Computed values

[HSE06] CuAsSe (space group Pbcn) (remark: doubtful: it includes the strain energy of another functional's geometry): E_form = -0.22 eV atom⁻¹
[TASK] RbKC2O2 (space group Cmcm) (remark: doubtful): directionally averaged hole effective mass (harmonic mean) = 3.327 m₀
[LDA] ZnSiSe (space group P3m1): atomic volume = 17.4 Å3/atom
[HSE06+D3] MgAl2GeO6 (space group P-3m1), -1.6% biaxial strain in the (0001) plane: strain perpendicular to the (0001) plane = 1.297 %